{"compound": "fcc Rh(111)/S/fcc Rh(111) junction with 3.6 S atoms per nm²", "system": "sequence from the lowest layer up, close-packed rows parallel, top and bottom leads aligned", "method": "RPBE", "remark": "the same calculation in r2SCAN missed its lab check; an idealized interface; the parted faces rebuild", "work of separation W_sep at the weakest plane [J m-2]": 2.49}
{"compound": "bcc Mo(110) / 7.1 F atoms per nm² / bcc W(110) junction", "system": "stack given from the bottom up, maximum strain 0.3%, parallel close-packed rows", "method": "r2SCAN", "remark": "this method missed its lab check; an idealized interface", "work of separation W_sep at the weakest plane [J m-2]": 2.34}
{"compound": "the Σ59 (553)[1-10] symmetric tilt grain boundary in bcc Mo", "method": "RPBE", "remark": "not checked against measurements", "work of separation of the interface [J m-2]": 3.80}
{"compound": "the C49 ZrSi2(001) / 2.4 O atoms per nm² / C49 ZrSi2(001) junction", "system": "listed from the bottom up, close-packed rows parallel", "method": "r2SCAN", "remark": "this method missed its lab check; an idealized interface", "work of separation W_sep at the weakest plane [J m-2]": 2.34}
{"compound": "(31-43) twin boundary in A3 Hf", "method": "r2SCAN", "remark": "not checked against measurements; may depend on the cell's size; the boundary is a wide layer", "work of separation of the interface [J m-2]": 3.25}
{"compound": "TiSi2(001)/H/TiSi2(001) sandwich structure (C54 TiSi2, 6.8 H atoms per nm²)", "system": "bottom → top, 0° between close-packed rows, axes a < b < c", "method": "RPBE", "remark": "the same calculation in r2SCAN missed its lab check; an idealized interface", "work of separation W_sep at the weakest plane [J m-2]": 2.81}
{"compound": "(33-62) twin boundary of WC (WC structure)", "method": "RPBE", "remark": "not checked against measurements", "work of separation of the interface [J m-2]": 3.86}
{"compound": "(012) TB in MnP-type NiSi", "method": "PBEsol", "remark": "not checked against measurements; the cut leaves faces that lie above the crystal's plain ones", "work of separation of the interface [J m-2]": 3.27}
{"compound": "Σ3 [1-10] (22-1)/(001) ATGB in rocksalt HfN", "method": "r2SCAN", "remark": "not checked against measurements; a lower structure may exist; the cut leaves faces that lie above the crystal's plain ones", "work of separation of the interface [J m-2]": 3.35}
{"compound": "Σ27 (552)[1-10] symmetric tilt grain boundary in bcc W", "method": "r2SCAN", "remark": "not checked against measurements", "work of separation of the interface [J m-2]": 4.83}
{"compound": "Σ19 (331)[1-10] STGB in fcc Al", "method": "PBEsol", "remark": "not checked against measurements", "work of separation of the interface [J m-2]": 1.75}
{"compound": "(214)-twinned interface between two C11b MoSi2 crystals", "method": "PBEsol", "remark": "not checked against measurements", "work of separation of the interface [J m-2]": 3.50}
{"compound": "fcc Cu grain boundary (Σ13, symmetric tilt, rotation axis [001], GB plane (320))", "method": "r2SCAN", "remark": "not checked against measurements", "work of separation of the interface [J m-2]": 3.01}
{"compound": "Σ3 [1-10] asymmetric tilt grain boundary with boundary planes (77-2) and (1 1 10) in bcc Ta", "method": "r2SCAN", "remark": "not checked against measurements", "work of separation of the interface [J m-2]": 4.53}
{"compound": "the Σ19 (532)[-111] symmetric tilt grain boundary in rock-salt MgO", "method": "r2SCAN", "remark": "not checked against measurements", "work of separation of the interface [J m-2]": 1.98}
{"compound": "Σ9(111)/(-1-15)[1-10] asymmetric tilt grain boundary of fcc silver", "method": "RPBE", "remark": "not checked against measurements; may depend on the cell's size", "work of separation of the interface [J m-2]": 0.91}